DFT results

When Ga1 N2 Sc1 (P-3m1, trigonal) (lattice parameters set to GaAlN2 values) is calculated with HSE06+D3, the theoretical smallest direct gap is 3.650 eV.
We ran DFT-PBEsol on Fe2 Ge1 La1 (P6_3/mmc, hexagonal) and found that its density of states within about 0.2 eV of the Fermi level is 0.647 states/eV per atom, its spin polarisation near the Fermi level is 7.12 %, its largest spin moment on one atom is 1.391 μB, its magnetocrystalline anisotropy (positive for an easy axis) is 0.096 meV/atom, its magnetocrystalline anisotropy per volume (positive for an easy axis) is 0.838 MJ/m³ and its orbital moment of the most magnetic element is 0.023 μB.
When Ba3Sr3Pb2SbGe3 (C2) is calculated with SevenNet-0 (machine-learned potential), the volume is 36.2 Å³ per atom.
We ran DFT (r2SCAN) on F6 Fe1 Ni1 (R-3, rhombohedral) (lattice parameters set to FePdF6 values) and found that its largest spin moment on one atom is 3.969 μB.
We ran hybrid DFT (HSE06) on Sc2TiCu (P4/mmm) (-1.5% uniaxial strain along [001]) and found that its theoretical band gap is 0.00 eV.
We ran SevenNet-0 (machine-learned potential) on C3 Ge4 Hf1 Si6 (Cm, monoclinic) and found that its lowest optical phonon at the zone centre (negative if imaginary) is 40.42 cm⁻¹.
When Co1 Mn1 Zn2 (I4/mmm, tetragonal) is calculated with DFT (LDA), the orbital moment of the most magnetic element is 0.030 μB.
When C9H7As3 (P-1, triclinic) is calculated with r²SCAN+D3(BJ) (remark: without LO-TO splitting), the top optical phonon is 3202 cm⁻¹.
We ran HSE06+D3 on ZrS2Br2 (C2/m) and found that its lattice constant a is 6.755 Å, its lattice constant b is 12.05 Å, its lattice constant c is 7.171 Å, its density is 3.845 g/cm³, its mean distance to the nearest neighbour is 2.415 Å and its β of the conventional cell is 111.2 °.
We ran SevenNet-l3i5 (machine-learned potential) on Mg2STe (Cm) and found that its volume is 28.4 Å³ per atom.
We ran DFT (r2SCAN) on Bi1 Cs1 S1 Se1 (R3m, rhombohedral) ((0001) in-plane biaxial strain of +0.8%) and found that its theoretical smallest direct gap is 1.841 eV.
When Mn4Co3Ni (P4/mmm) is calculated with DFT (LDA), the volume is 10.8 Å³ per atom.